* Br/4H-SiC(11-20) at 1.9 Br per nm², starting from the bare surface, reaction HBr(g) → Br(surface) + 1/2 H2(g), surface area of 1.07 nm² per cell: RPBE//r2SCAN+rVV10 (remark: r2SCAN+rVV10 missed its lab check on metals) mean reaction energy between zero coverage and this coverage -0.90 eV
* monoclinic ZrO2 [P21/c], Sc on Zr's site next to a vacancy of O, charge 0, spin 1/2, on the O site with 3 Zr at a mean 2.09 Å, about C1 symmetry, nucleus: Zr with 7 O at 2.06 to 2.27 Å, 3.4 Å from the atom with the most spin: HSE06 (remark: not checked against measurements) e²qQ/h (⁹¹Zr) -27.1 MHz, asymmetry parameter η 0.28